Simulation summary

| Compound | Case | Theory | Remark | Result |
|---|---|---|---|---|
| •Si≡C3 defect near the interface of SiO2 on polar-face 4H-SiC in model 3 | 0.6 Å into the 4H-SiC from interface 1, the Si face, (0001), of 4H-SiC against SiO2, total charge 0, reaction: Si• + H2O → Si-OH + H | r²SCAN+rVV10 | one path at one site in one model; the released atom ends up bonded, not free; not checked against measurements | energy of the initial state relative to the neutral dangling bond alone and H2O in the gas -0.42 eV; energy of the final state relative to the neutral dangling bond alone and H2O in the gas -2.81 eV |
| Si dangling-bond defect with one Si-O and two Si-Si back bonds near the interface between the HfO2/SiO2 gate dielectric and Si(001) (model 2) | 0.5 Å into the Si from interface 1, the upper (001) face of Si against SiO2, total charge 0, reaction: Si• + H2O → Si-OH + H | r²SCAN+rVV10 | one path at one site in one model; the released atom ends up bonded, not free; not checked against measurements | energy of the initial state relative to the neutral dangling bond alone and H2O in the gas -0.52 eV; energy of the transition state relative to the neutral dangling bond alone and H2O in the gas -0.14 eV; energy of the final state relative to the neutral dangling bond alone and H2O in the gas -2.17 eV |
| interfacial Ge dangling bond (Si₂Ge back-bonds) at SiO2 on unstrained Si0.75Ge0.25(001) | 1.4 Å into the Si0.75Ge0.25 from interface 1, total charge 0, reaction: Ge• + H2O → Ge-OH + H | r2SCAN | one path at one site in one model; the released atom ends up bonded, not free; not checked against measurements | energy of the initial state relative to the neutral dangling bond alone and H2O in the gas 0.08 eV |
| As3≡Ga• dangling bond near the HfO2/GaAs(110) interface | 1.0 Å into the GaAs from interface 2, the lower (110) face of GaAs against HfO2, total charge 0, reaction: Ga• + H2O → Ga-OH + H | r²SCAN+rVV10 | one path at one site in one model; the released atom ends up bonded, not free; the reactants have a lower arrangement; not checked against measurements | energy of the initial state relative to the neutral dangling bond alone and H2O in the gas -0.30 eV |